{"formula": "InGaZnO4 in a low-density amorphous state at 5.24 g/cm³", "case": "O atom (bonded to 3 Ga; 3.65 Å from the defect) at interstitial H (charge +1; as a hydroxyl; nearest metals Zn at 2.4 Å, In at 2.6 Å, In at 2.9 Å, In at 3.1 Å and Ga at 3.2 Å)", "xc": "DFT-r2SCAN", "remark": "such values missed their lab check; a learned potential made the glass", "nuclear quadrupole coupling constant C_Q of ¹⁷O [MHz]": 6.37, "electric-field-gradient (EFG) asymmetry η": 0.17}